Calculated properties

Within PBEsol, NaLi3C2O6 (C2/m) is found to have an average nearest-neighbor distance around Na (CN = 6) of 2.285 Å and an average nearest-neighbor distance around Li (CN = 6) of 2.256 Å.

CsRb6Na5O12 (Pmm2) was studied in r²SCAN, where its average nearest-neighbor distance around Na (CN = 6) equals 2.503 Å.